With LAK on r2SCAN geometries, we obtain for an O atom (bonded to 2 In and 1 Ga; 3.06 Å from the defect) at interstitial H (charge +1; as a hydroxyl; nearest metals In at 2.6 Å, In at 2.6 Å, In at 2.9 Å, Ga at 3.1 Å and In at 3.1 Å) in reduced-density amorphous InGaZnO4 (ρ = 5.24 g cm⁻³) (remark: such values missed their lab check; a learned potential made the glass) a C_Q(¹⁷O) of 3.94 MHz.
Calculations on Te on O's site in monoclinic ZrO2 (P21/c) (on the O site with 3 Zr neighbours at a mean 2.09 Å, net spin 0 μB at charge 0 and 1 μB at charge -1) with HISS yield a configuration-coordinate difference ΔQ between the q = 0 and q = -1 equilibrium geometries of 1.93 amu^½ Å and a max. atomic displacement, 0/-1 of 0.18 angstrom.
With ωB97M-V, we obtain for the gas-phase reaction SiI(CH3)3 → Si(CH2)(CH3)2 + HI (remark: this method missed its lab check on main-group barriers; the saddle lies below the separated products) a one-step enthalpy of activation, 298 K of 293.1 kJ/mol and a ΔS‡ at 298 K and 1 bar for one step of 19 J/(mol K).
Calculations on the Mo(111)-mediated conversion of the SiOC(CH3)(CHC(CH3)(O)) adsorbate to acetylacetonate and Si adspecies (acac: acetylacetonate) with rev-vdW-DF2 (remark: the barrier may be too low, as DFT didn't follow the whole path) yield an oxygen-silicon distance in the activated complex (bond being broken) of 2.22 angstrom, an absolute value of the transition-state imaginary frequency, frozen slab of 53 cm^-1, a net charge on the adsorbate at the saddle point (Bader partitioning) of -1.32 e and an E_ZPE(TS) − E_ZPE(IS) of -0.03 eV.
With RPBE ΔSCF on r2SCAN+rVV10 geometries, we obtain for an N atom (bonded to 3 Ru of the surface) of adsorbed atomic N on H/Ru(0001) (1 ML, fcc hollow) (areal coverage of 0.99 per square nanometer) (remark: not checked against measurements; at best metastable, as a reacted form is lower; a bond of the surface opens) a ΔE_B(N 1s) relative to N bound to 3 H in NH3(g), with the adsorbate-free work function φ added to the Fermi-referenced E_B of -4.08 eV.
Calculations on restructured amorphous SiO2 bearing OH groups, of which 4.1 per nm² have been replaced with fluorine (cell area 1.45 nm²) with r2SCAN+rVV10 (remark: a rebuilt layer, which a real surface needn't reach; one patch of a glass that a learned potential made) yield a q_Si from Bader analysis before modification, averaged over surface Si that will bond to 1 added F of 3.35 e, a final-state mean Bader charge of surface silicon bonded to 1 added F of 3.37 e, an avg. Si-O back bond length, surface before modification, intact bonds, surface Si with 1 added F of 1.627 angstrom and a final mean length of surviving Si–O back bonds at surface Si coordinated by 1 added F of 1.615 angstrom.
Calculations on interstitial H in amorphous Ga-Zn oxide (Ga:Zn = 5:1) (mean over sites) with HSE06 (relaxed in HSE06) (remark: a learned potential made the glass; not checked against measurements; the RPA puts such levels lower in energy) yield a +1/-1 charge-state transition level measured downward from the CBM (non-hydride configurations excluded at -1) of -0.24 eV.
With PBEsol, we obtain for Mn substituting for Ru at the metastable form of the coincidence interface of RuAl(110) with O-terminated α-quartz SiO2(0001) (area per solute 1.26 nm², supercell with 10:6 surface cells, rotation angle 0°, in-plane strains in SiO2 of 1.1% and -1%) (remark: the same calculation in r2SCAN missed its lab check; an idealized interface, with no sites tried inside the SiO2; the partner has distorted; the clean interface may be only metastable; the interface was relaxed in a higher electronic state; the conductor would break within itself first; the fracture surfaces are metastable; the bare oxygen-rich face may have a lower form) a ΔW_sep per solute atom (Rice-Wang), solute on the RuAl fracture surface, negative for embrittlement of 0.13 eV.
With PBEsol, we obtain for wurtzite AlN with Ca on 8.33% of the cation sites and Ti on 8.33% of the cation sites ((0001) film at +2% biaxial strain, one quasi-random Al40Ca4Ti4N48 cell) (remark: not checked against measurements) a static dielectric constant perpendicular to c at fixed strain of 9.99 and an ε_33^S (static) of 12.90.
Calculations on gaseous ZrCl2(OiPr)⁺ (singlet, cation of: dichloro(isopropoxo)zirconium) with ωB97X-D3(BJ) yield a center-to-ligand Zr-Cl separation of 2.280 angstrom, a Zr–O interatomic distance of 1.817 angstrom, a θ(Cl–Zr–Cl) of 112 ° and a chlorine–zirconium–oxygen angle of 109 °.
With PBEsol ΔSCF on r2SCAN+rVV10 geometries, we obtain for an O atom (in C8H8O2Ru; bonded to C) of the adsorbed product of the step Ru(chd)(CO)3 → Ru(chd)(CO)2* + CO (chd = 1,3-cyclohexadiene) on hydroxylated monoclinic HfO2(-111), with 2.3 terminal OH and 2.3 bridging OH per nm² (coverage 0.76 per nm²) (remark: its lab check passed, but had no case like this; the product may have lower forms) a binding energy E_b of the oxygen 1s level with respect to the vacuum level of the surface without adsorbates (calibrated to one measured line) of 538.11 eV and an O 1s binding energy shift relative to the substrate peak of 2.76 eV.
With RPBE//rev-vdW-DF2, we obtain for HCl_ads + O_ads -> OH_ads + Cl_ads on Al3Ti(110) (Al-terminated) (remark: not checked against measurements) a ΔE_r (each adsorbed species calculated separately) of -0.65 eV.
With LAK on r2SCAN geometries, we obtain for an In atom (bonded to 6 O at 2.05 to 2.51 Å) in amorphous In-Ga-Zn oxide (In:Ga:Zn = 2:1:1) (defect-free, quenched sample 2) (remark: such values missed their lab check, which had only other elements; a learned potential made the glass) a ¹¹⁵In nuclear quadrupole coupling constant (C_Q) of 415 MHz.
Calculations on the etch step (*Si)(*SiH)2SiF + HF(g) + NH3(g) → (*Si)(*SiH)SiF2 + *SiH2 + NH3(g) (HF breaking the Si-Si chain bond, with NH3 as the proton's relay) on H-covered Si(110) with one adatom bound to each topmost Si (in-plane cell area of 1.25 nm²) with HSE06-D3(BJ)//r2SCAN+rVV10 (remark: its k-points omit Γ, so the gap may be too wide) yield a calculated thin-slab bandgap (before the etch step, surface states included) of 2.51 eV, a highest occupied level of the slab relative to the vacuum level before reaction of -5.69 eV, an E_LUMO − E_vac of the slab before reaction of -3.18 eV, a calculated gap between the highest occupied and lowest unoccupied levels of the thin slab, surface states included, after the step and loss of any gaseous product of 2.49 eV, a vacuum-referenced energy of the slab's highest occupied state after reaction and desorption of any volatile product of -5.75 eV and a lowest unoccupied energy level of the slab relative to vacuum after the reaction step and removal of any gaseous product of -3.26 eV.
With RPBE//r2SCAN+rVV10, we obtain for the reaction Zn* + F* + Al(CH3)3(g) → Zn(CH3)* + AlF(CH3)2(g) at a top Zn atom (originally bonded to 4 F and 1 O) on fluorinated wurtzite ZnO(10-10), with 11.9 F per nm² (1.34 nm² cell) (remark: not checked against measurements; the surface is metastable, as it has a lower form) an energy change on ligand uptake of -0.80 eV.
With rev-vdW-DF2, we obtain for substitutional P at the Ru site 4.2 Å below the Al/Ru-terminated RuAl(110) surface (remark: this method missed its lab check on pure metals) a ΔE_sub (P from PH3(g) − 3/2 H2(g), Ru to Ru(s)) of 0.66 eV.